PBE gives Zn-site Ga (Ga$_{Zn}$) in ZnHgSTe (space group Pmm2, No. 25) (1 out of 8) a ΔE$_{sub}$ of 0.67 eV.
LDA predicts that Se-site Bi (Bi$_{Se}$) in 2H-tungsten diselenide (1 out of 16) (remark: doubtful: it includes the strain energy of another functional's geometry) has a ΔE$_{sub}$ of 2.55 eV.
rev-vdW-DF2 gives As-site Sb (Sb$_{As}$) in omeiite (OsAs$_{2}$) (space group Pnnm, No. 58) (1 out of 16) (remark: doubtful: it includes the strain energy of another functional's geometry) a ΔE$_{sub}$ of 0.58 eV.
rVV10 predicts that Cd substituting for Sb (site 1 of 2) in Ge3Sb2Se6 (space group Cm) (1 in 6) has a ΔE$_{sub}$ of -0.97 eV.